First-principles data

| Formula | Space group | System | Functional | Result |
|---|---|---|---|---|
| Ti₃Pt₂Zn | No. 51 | - | DFT (LDA) | DOS within ~0.4 eV of E_F 0.968 states/eV per atom |
| MgLa₂Ir₄Si₃ | No. 21 | - | DFT (PBEsol) | DOS within ~0.4 eV of E_F 0.531 states/eV per atom |
| CoCuCrS₄ | No. 16 | - | DFT (LDA) | DOS within ~0.4 eV of E_F 0.693 states/eV per atom; spin polarization ratio near the Fermi energy -15.05 %; highest spin moment of any atom 0.800 μ_B |
| ScHfZr₂N | No. 10 | substitutional titanium impurity at the zirconium site (Ti_Zr), 1 out of 12 | HISS | DOS within ~0.4 eV of E_F 0.637 states/eV per atom |
| Mg₃Zr₂ | No. 166 | substitutional titanium impurity at the zirconium site (Ti_Zr), 1 out of 14 | TM | DOS within ~0.4 eV of E_F 0.776 states/eV per atom |
| Y2Pt4Al3Ge | P-4m2 | - | r2SCAN+SOC | DOS within ~0.4 eV of E_F 0.412 states/eV per atom |
| Zr₂Ta₂WC₅ | No. 12 | neutral hydrogen at an interstitial site (Hᵢ), 30-atom supercell | DFT (r2SCAN) | DOS within ~0.4 eV of E_F 0.281 states/eV per atom |
| Mo₂VReTe₈ | No. 25 | - | rVV10 | DOS within ~0.4 eV of E_F 0.517 states/eV per atom; spin polarization ratio near the Fermi energy -5.11 %; highest spin moment of any atom 0.531 μ_B |
| MoNi₁₄Ga | No. 123 | neutral missing nickel atom (v_Ni) (site 2 of 5), 32-atom supercell | DFT (r2SCAN) | DOS within ~0.4 eV of E_F 0.940 states/eV per atom; spin polarization ratio near the Fermi energy -56.24 %; total spin magnetic moment of the cell 12.37 μ_B; highest spin moment of any atom 0.958 μ_B |
| Nb₂Cr₃Co | No. 166 | neutral cobalt-on-niobium antisite defect (Co_Nb), 24-atom supercell | hybrid DFT (HSE06) | DOS within ~0.4 eV of E_F 0.459 states/eV per atom; spin polarization ratio near the Fermi energy 4.02 %; total spin magnetic moment of the cell 18.05 μ_B; highest spin moment of any atom 2.256 μ_B |
| Sc₃Cu₄Sn₂ | No. 157 | - | vdW-DF-cx | DOS within ~0.4 eV of E_F 0.596 states/eV per atom |
| Hf₃TaAl₂C₂ | No. 156 | - | optB86b-vdW | DOS within ~0.4 eV of E_F 0.334 states/eV per atom |